Simulation summary

Task: estimate the HSE06 result for the (010) surface of NbCoAs [#62] (3.7 Å film) (remark: doubtful: it includes the strain energy of another functional's geometry).
Answer: surface formation energy 1.95 J m⁻²

Task: estimate the LDA result for the (110) surface of Co4Zn [I4/m] (11.8 Å film) (remark: doubtful: it includes the strain energy of another functional's geometry).
Answer: surface formation energy 3.09 J m⁻²

Task: estimate the BLYP result for the (110) surface of ScZrZn₂ [#123] (11.5 Å film).
Answer: surface formation energy 1.24 J m⁻²

Q: What does PBEsol give for the (001) surface of Ca3MgIn [Cmcm] (5.4 Å film)?
A: The surface formation energy is 0.63 J m⁻².